DFT results

crystal, space group, functional, remark, energy of formation [eV/atom]
Hg3Mg4O7, #139, PBEsol, -, -1.61
AsGe4Li2Sb5, #8, r²SCAN-L, doubtful: it includes the strain energy of another functional's geometry, -0.08
AlAuLaPt, #160, PET-MAD-S 1.6 (machine-learned potential), -, -1.02
TaNbFe, Imma, MACE-MPA-0 (machine-learned potential), -, 0.01
MgAg2SnSe4, I-42m, PBEsol, -, -0.44
BiLi2SbSe4, #10, MACE-MPA-0 (machine-learned potential), -, -0.69
NbPtSi, P4/nmm, MACE-MPA-0 (machine-learned potential), -, -0.69
Ca2N2Sr, #164, r²SCAN+SOC, -, -0.83
Ga2PtRh3, #10, PBEsol, -, -0.49
Ca4TeSe3, Pm-3m, PET-OMat-S (machine-learned potential), -, -1.90
TiCoNiAl, F-43m, PBEsol, -, -0.61
Al2AsGa2P3, #156, RPA@r²SCAN, -, -0.62